First-principles data

* FeZrF₆ (iron zirconium fluoride) (P-1): r²SCAN+U average volume per atom 15.5 A^3/atom